DFT results

formula; symmetry; case; theory; remark; E_vac − EF [eV]
TaNb2; -; (001) film, about 10 Å thick, with V for the outermost Nb; HSE12; -; 3.3
InAlSe3; R3m; sheet, 2 layers; LDA; doubtful; 6.1
La2BiTe; I4_1/amd; (101) slab, 11.6 Å film; WC; -; 3.4
USi3; Pm-3m; (311) slab, 12.0 Å film; PBEsol; -; 4.0
V7Cr; I4/mmm; (100) slab, 6.2 Å film; r2SCAN; -; 4.9
W2RuIr4Cu; P3m1; (11-20) slab, 4.1 Å film; PBEsol; -; 4.8
Ca4PdAu2Ag; R-3m; (11-20) slab, 5.0 Å film; r2SCAN; -; 2.5
MnSe; P63/mmc; (11-20) surface, 5.6 Å film; r2SCAN; not the ground state; 4.8
ordered PdIn0.5Ga0.5; P6_3/mmc; (11-20) slab, 8.3 Å film; rev-vdW-DF2; -; 4.6
MnRhTe; F-43m; (110) slab, 8.6 Å film; HSEsol; -; 4.7
CN; Pnnm; (010) surface, 10.6 Å film; BLYP+D3(BJ); doubtful; 3.9
BaZn2InSn; -; (100) film, about 9 Å thick (on the ordered crystal's own axes), with Ga for the outermost In; HSE06; -; 3.5
SrMnSi; -; (100) film, about 10 Å thick (on the ordered crystal's own axes), with Ba for the outermost Sr; r2SCAN; -; 2.5
La3In2Ga2; C2/m; (010) surface, 4.1 Å film; BEEF-vdW; -; 2.8
MgLa2Ga2; -; (100) film, about 8 Å thick (on the ordered crystal's own axes), with Sn for the outermost Ga; vdW-DF-cx; -; 3.2
SrNi2Ga2; P4/nmm; (100) surface, 4.2 Å film; r2SCAN; -; 2.3